DFT results

compound  space group  method  result
Li5Si2As4  C2/m  r2SCAN  distance between the nearest silicon and arsenic atoms 2.34 Å; distance between the nearest lithium and arsenic atoms 2.54 Å
CsKPuBr₆  #9  r²SCAN+U  distance between the nearest plutonium and bromine atoms 2.76 Å; distance between the nearest potassium and bromine atoms 3.47 Å; distance between the nearest cesium and bromine atoms 3.64 Å
Ra₂PoO₄  #139  r2SCAN  distance between the nearest polonium and oxygen atoms 2.22 Å; distance between the nearest radium and oxygen atoms 2.65 Å
Sc₂ZrFe  #44  r2SCAN  distance between the nearest zirconium and iron atoms 2.53 Å; distance between the nearest scandium and iron atoms 2.64 Å
CaAs₂S₄  #1  r²SCAN+rVV10  distance between the nearest arsenic and sulfur atoms 2.16 Å; distance between the nearest calcium and sulfur atoms 2.80 Å
Na₂SrMg(PO₄)₂  #14  r2SCAN  distance between the nearest phosphorus and oxygen atoms 1.52 Å; distance between the nearest magnesium and oxygen atoms 2.01 Å; distance between the nearest sodium and oxygen atoms 2.27 Å; distance between the nearest strontium and oxygen atoms 2.56 Å
Li₂BeGeSe₄  #82  r2SCAN  distance between the nearest beryllium and selenium atoms 2.24 Å; distance between the nearest germanium and selenium atoms 2.37 Å; distance between the nearest lithium and selenium atoms 2.54 Å
skutterudite Sn3Ir2Se3  R-3  r2SCAN  distance between the nearest iridium and selenium atoms 2.52 Å; distance between the nearest tin and iridium atoms 2.56 Å
LiBaCoH₆  #149  r2SCAN  distance between the nearest cobalt and hydrogen atoms 1.53 Å; distance between the nearest lithium and hydrogen atoms 1.94 Å; distance between the nearest barium and hydrogen atoms 2.53 Å
Ni₁₄RhAu  #38  r2SCAN  shortest Ni–Ni bond length 2.43 Å; distance between the nearest nickel and gold atoms 2.51 Å; distance between the nearest nickel and rhodium atoms 2.51 Å
MgTi₃Co₄  #166  r2SCAN  distance between the nearest titanium and cobalt atoms 2.49 Å; distance between the nearest magnesium and cobalt atoms 2.61 Å
Rh₂ZnIn  #123  r2SCAN  distance between the nearest rhodium and zinc atoms 2.63 Å; distance between the nearest rhodium and indium atoms 2.74 Å
ScZr₂Bi  #63  r2SCAN  distance between the nearest scandium and bismuth atoms 2.98 Å; shortest Zr–Zr bond length 3.05 Å
Th₂TaNbN₆  #14  r2SCAN  distance between the nearest tantalum and nitrogen atoms 2.07 Å; distance between the nearest niobium and nitrogen atoms 2.08 Å; distance between the nearest thorium and nitrogen atoms 2.38 Å
NaAgBe₂Cl₆  #15  r2SCAN  distance between the nearest beryllium and chlorine atoms 1.98 Å; distance between the nearest silver and chlorine atoms 2.68 Å; distance between the nearest sodium and chlorine atoms 2.71 Å
TlCuZrTeS2  Cmcm  r²SCAN+rVV10  distance between the nearest copper and sulfur atoms 2.27 Å; distance between the nearest zirconium and sulfur atoms 2.59 Å; distance between the nearest copper and tellurium atoms 2.60 Å; distance between the nearest thallium and sulfur atoms 3.19 Å
Zr₄GaGe₇  #119  r2SCAN  shortest Ge–Ge bond length 2.61 Å; distance between the nearest gallium and germanium atoms 2.68 Å; distance between the nearest zirconium and germanium atoms 2.75 Å
Zr₅Si₂Se₂  #64  r2SCAN  shortest Si–Si bond length 2.47 Å; distance between the nearest zirconium and silicon atoms 2.73 Å; distance between the nearest zirconium and selenium atoms 2.81 Å
Cs₂AcScTe₄  #10  r²SCAN+rVV10  distance between the nearest scandium and tellurium atoms 3.00 Å; distance between the nearest actinium and tellurium atoms 3.29 Å; distance between the nearest cesium and tellurium atoms 3.70 Å
La₃In₄Ga₂  #12  r2SCAN  distance between the nearest indium and gallium atoms 2.64 Å; distance between the nearest lanthanum and gallium atoms 3.24 Å; distance between the nearest lanthanum and indium atoms 3.33 Å
Y2CrSbO7  Imma  r²SCAN+U  distance between the nearest antimony and oxygen atoms 1.97 Å; distance between the nearest chromium and oxygen atoms 2.01 Å; distance between the nearest yttrium and oxygen atoms 2.18 Å
Co₁₇Ni₁₂  #217  r2SCAN  shortest Co–Co bond length 2.22 Å; distance between the nearest cobalt and nickel atoms 2.30 Å
Sc₆RhAg₅  #65  r2SCAN  distance between the nearest scandium and rhodium atoms 2.82 Å; distance between the nearest scandium and silver atoms 2.87 Å
C₁₃H₂₀O₇  #4  r²SCAN+rVV10  distance between the nearest carbon and hydrogen atoms 1.08 Å; distance between the nearest carbon and oxygen atoms 1.21 Å